Within PBEsol, V_{Al} (q = 0) in tetragonal Pt₂CuAl₂ (space group P4/mbm, tetragonal) (vs. pure elements, 30 atoms/cell) is found to have a formation enthalpy of 2.4 eV.

Within r²SCAN+SOC, Hᵢ (q = 0) in cubic V₁₅Pt (space group Pm-3m, cubic) (V-rich case, periodic cell with 32 atoms) is found to have a formation enthalpy of -0.4 eV.

Within r2SCAN, a neutral Cu interstitial in IrCuB (space group Fdd2) (24-atom cell, from the pure elements) (remark: doubtful: it includes the strain energy of another functional's geometry) is found to have a formation enthalpy of 1.7 eV.

Within PBEsol, a neutral Cu vacancy in NiCu2Al4 (space group I4/mmm) (28-atom cell, from the pure elements) is found to have a formation enthalpy of 0.5 eV.

Within r2SCAN, Ni_{Pt} (q = 0) in tetragonal RuPtNiAl₃ (space group P4mm, tetragonal) (vs. pure elements, 24 atoms/cell) is found to have a formation enthalpy of 0.8 eV.

V_{Y} (q = 0) (next to 3 As and 3 S) in triclinic Y₆As₂PS₃ (space group P-1, triclinic) (vs. pure elements, 36 atoms/cell) was studied in r2SCAN, where its formation enthalpy equals 2.7 eV.

A neutral Br vacancy (4-fold site) in Na2SnBr4 (space group Cmmm) (28-atom cell, from the pure elements) was studied in LDA (remark: doubtful: it includes the strain energy of another functional's geometry), where its formation enthalpy equals 3.4 eV.

Alᵢ (q = 0) in tetragonal LiHg₂AlSe₄ (space group I-4, tetragonal) (vs. pure elements, 40 atoms/cell) was studied in r²SCAN+SOC (remark: doubtful: it includes the strain energy of another functional's geometry), where its formation enthalpy equals 1.5 eV.